DFT results

With TM, we obtain for Al₂Ga₃PAs₄ in Cm, no. 8 (remark: doubtful) an electron band mass of 0.35 m_e.
Calculations on a 2D sheet of PtSnO₄ in C2/m, no. 12 (2 layers thick) with r²SCAN+D3(BJ) (remark: doubtful) yield an electron band mass of 1.49 m_e.
With GGA-PBEsol, we obtain for K2Cu2SiC3 in I4mm an electron band mass of 0.45 m_e.
Calculations on Zn₃Se₂Te in P31m, no. 157 with GGA-PBEsol yield an electron band mass of 0.09 m_e.
Calculations on ZnMgSiGeO₆ in Cm, no. 8 with r²SCAN yield an electron band mass of 0.32 m_e.
Calculations on Zn₄MgSeTe₄ in Cm, no. 8 with DFT-LDA yield an electron band mass of 0.10 m_e.
With r²SCAN, we obtain for In₃P₂As in P6₃mc, no. 186 an electron band mass of 0.05 m_e.
Calculations on layered perovskite Nb₂Sr₂O₇ in Cmc2₁, no. 36 with SOGGA11 yield an electron band mass of 1.06 m_e.
With rVV10, we obtain for a sheet of Bi2Sb4SeTe8 in C2/m (1 layer) an electron band mass of 0.09 m_e.
With rMS-RPBEl, we obtain for Ta3V3N10 in Amm2 (remark: doubtful) an electron band mass of 0.60 m_e.
With GGA-PBEsol, we obtain for PbSnLiCl₅ in P1, no. 1 an electron band mass of 0.68 m_e.
With TASK, we obtain for SnTiHfS₆ in Cm, no. 8 an electron band mass of 0.74 m_e.
Calculations on a 2D sheet of Pt₂Sn₃S₁₀ in C2/m, no. 12 (1L nanosheet) with r²SCAN+rVV10 (remark: doubtful) yield an electron band mass of 0.95 m_e.
Calculations on Mg₃HgTe₄ in Cm, no. 8 with GGA-PBEsol yield an electron band mass of 0.08 m_e.
Calculations on Sn₃TeO₄Br₂ in Amm2, no. 38 with MS0 yield an electron band mass of 0.33 m_e.
Calculations on NbTaScLuO₈ in P2, no. 3 with mBJ (remark: doubtful) yield an electron band mass of 2.90 m_e.
With HISS, we obtain for a sheet of SrI2 in R-3m (2 layers) an electron band mass of 0.55 m_e.
Calculations on AuK₂IBr₄ in C2/m, no. 12 with GGA-PBEsol (remark: doubtful) yield an electron band mass of 0.10 m_e.
Calculations on a 2D sheet of Sn₅S₂Se₈ in C2/m, no. 12 (2 layers thick) with rev-vdW-DF2 (remark: doubtful) yield an electron band mass of 0.33 m_e.
Calculations on SbTeSe in C2/m, no. 12 with r²SCAN (remark: doubtful: the gap is so narrow that the bands may be inverted) yield an electron band mass of 0.21 m_e.
Calculations on Li2HfCl6 in R-3 with rVV10 (remark: doubtful) yield an electron band mass of 3.07 m_e.
With r²SCAN+D3(BJ), we obtain for RbSr2BiO5 in Immm an electron band mass of 0.58 m_e.
Calculations on Ti₂ScLiO₆ in Pmc2₁, no. 26 with N12 (remark: doubtful) yield an electron band mass of 2.58 m_e.
With r²SCAN, we obtain for Ba₄O₃ in P4̄3m, no. 215 an electron band mass of 0.31 m_e.
With GGA-PBEsol, we obtain for Lu₃Li₃SeS₅ in Cm, no. 8 (remark: doubtful) an electron band mass of 0.40 m_e.
With GGA-PBEsol, we obtain for IrSc₅LuO₁₂ in P1, no. 1 (remark: doubtful: the gap is so narrow that the bands may be inverted) an electron band mass of 1.68 m_e.
With r²SCAN, we obtain for Cu2SiSe3 in Cmc21 an electron band mass of 0.14 m_e.
With r²SCAN, we obtain for NiSn₂F₆ in P3̄, no. 147 an electron band mass of 2.12 m_e.
Calculations on a 2D sheet of PbGe₂Br₆ in C2/m, no. 12 (3 layers thick) with rVV10 yield an electron band mass of 0.29 m_e.
Calculations on Ge4SSe3 in P21/m with r²SCAN+rVV10 yield an electron band mass of 0.26 m_e.
Calculations on Hg₂SnCs₂Te₄ in C2/m, no. 12 with r²SCAN (remark: doubtful) yield an electron band mass of 0.51 m_e.
With PBEsol+D3(BJ), we obtain for Lu₂CCl₂ in R3̄m, no. 166 an electron band mass of 0.42 m_e.